DFT results

Crystal	Space group	Case	Theory	Remark	Result
D023 Pd₃In	-	-0.5% (001) biaxial strain	LDA	doubtful: the average over energy may be far from the value at the Fermi level itself, and can even change the other way	density of states within about 0.2 eV of the Fermi level 0.447 states/eV per atom
MgVBr6	R-3	+3% biaxial strain in the (0001) plane	HSEsol	-	largest spin moment on one atom 1.216 μB
Mg₃CuN (magnesium copper nitride)	Pm3̄m	-	LDA	-	Poisson's ratio (Hill average) 0.241; longitudinal speed of sound in a polycrystal 6.780 km/s; transverse speed of sound in a polycrystal 3.961 km/s; elastic Debye temperature 539.7 K
Fr₂CuCl₅ (francium copper chloride)	P4/mmm	(001)-plane biaxial strain: +1.5%, cell clamped out of plane	HSE06	doubtful: the k-mesh, or the interpolation on it, may be too coarse	net moment 0.19 μB/atom
monoclinic CaGe₂O₅	-	at p = 12 GPa	r2SCAN	-	calculated band gap 4.07 eV
Cu₂TeSe₆	P3̄1m	same cell size and shape as Pd₂TeSe₆	PBEsol	-	bulk modulus 65 GPa
C2H3P	Cmc21	at 3 GPa	HSE06+D3	-	calculated smallest direct gap 3.955 eV
BaAu5Zn	I-4m2	-	r2SCAN	-	reflectance at 589 nm 64.09 %; refractive index at 589 nm 2.495; extinction coefficient at 589 nm 3.947; extinction coefficient at 193 nm 1.483